| Crystal | System | Method | Remark | Stable charge with the Fermi level at the VBM of GaN [e] | Stable charge with the Fermi level at the CBM of GaN [e] |
|---|---|---|---|---|---|
| near-interface interstitial H atom in the pseudomorphic Al0.5Ga0.5N-on-GaN(0001) stack | 6.3 Å into Al0.5Ga0.5N from interface 1, Ga-face (0001) GaN against Al0.5Ga0.5N, bonded to 1 Ga + 1 N at charge +1 and to 2 Al + 1 Ga at charge -1 | HISS | one site in one model; shallow levels aren't counted; its depth differs with its charge | 1 | -1 |
| N dangling bond (two Si back-bonds) carrying added F in the interface region of Si3N4 on polar GaN | 1.8 Å into amorphous Si3N4 from interface 2 (N face, (000-1), of GaN) | TASK | one site in one model; shallow levels aren't counted; a lower structure may be missing; the passivant doesn't stay bonded at the defect; the defect moves or rebonds away from this site; the carrier is trapped on other atoms nearby | 1 | -2 |
| substitutional Mg on the Ga site near the interface of Al2O3 on GaN(0001) | 0.6 Å deep in GaN, interface 1, Ga-face (0001) GaN/Al2O3 | HISS | one site in one model; shallow levels aren't counted | 1 | -1 |
| Al2SiO5/GaN(0001) interface with a nearby nitrogen vacancy | in GaN, 0.8 Å from interface 2 (GaN (000-1), N face, against Al2SiO5), 3 Ga + 1 Si neighbours | TASK | one site in one model; shallow levels aren't counted; includes a wider rearrangement of the stack | 3 | -1 |